Computed values

Calculations on Ba2Ta2O7 [Immm] with DFT-r2SCAN yield a density of 7.58 g/cm³, an energy above competing phases of 7 meV/atom and a cohesive energy of 6.92 eV/atom. Calculations on Zr3InC2Bi [No. 156] with DFT-r2SCAN yield a density of 7.95 g/cm³, a cohesive energy of 6.02 eV/atom and a states at Fermi level of 0.30 per eV per atom.